PBEsol ΔSCF on r2SCAN geometries predicts that Mg on Al's site next to S on N's site in wurtzite AlN (P63mc) (charge 0, atom: Al with 3 N at 1.85 to 1.87 Å and 1 S at 2.19 Å, 2.2 Å from the defect) (remark: such values missed their lab check, which had only other elements) has a core-level Al 2p binding-energy shift (relative to the perfect crystal) of 0.18 eV. HSE06 ΔSCF predicts that an Al atom (bonded to 4 O at 1.75 to 1.84 Å; 2.2 Å from the defect's centre; 4.1 Å into the amorphous Al2O3 from the interface at the Ga face (0001) of Al0.25Ga0.75N) at an O vacancy (charge +2; 3.6 Å into the amorphous Al2O3 from the interface at the Ga face (0001) of Al0.25Ga0.75N) in a stack of Al2O3-covered Al0.25Ga0.75N(0001) (remark: atoms' shifts narrowly missed their lab check; one small model of the interface; the glass has partly ordered; includes a wider rearrangement of the stack; the frozen core made Al's shifts 12% off in test molecules; includes this model's interface dipole) has a core-level Al 2p binding-energy shift (relative to the mean line inside the Al0.25Ga0.75N without the defect) of 2.67 eV.